At the B2GP-PLYP-D3(BJ)//ωB97X-D3(BJ) level, the gas-phase dissociative electron attachment e⁻ + GeH3(iPr) → GeH2(iPr)⁻ + H (remark: not checked against measurements) shows a thermodynamic energy threshold E_thr at 0 K of 2.09 eV.
According to r2SCAN-D4//ωB97X-D3(BJ), the dissociative attachment process e + TaO(OH)₂ → O⁻ + Ta(OH)₂ in the gas phase (remark: not checked against measurements; a ground state's spin is unsure) has a thermodynamic energy threshold E_thr at 0 K of 6.58 eV.
According to CCSD(T)//ωB97X-D3(BJ), the gas-phase dissociative electron attachment e⁻ + LaBr → La + Br⁻ (remark: not checked against measurements; includes a large, rough spin-orbit shift; a ground state's spin is unsure; spin-contaminated; an atom's spin-orbit lowering may be too small) has a thermodynamic energy threshold E_thr at 0 K of 1.08 eV.
According to r2SCAN-D4//ωB97X-D3(BJ), the Pt⁻ + Br channel of DEA to gaseous PtBr (remark: not checked against measurements; includes a large, rough spin-orbit shift) has a thermodynamic energy threshold E_thr at 0 K of 0.91 eV.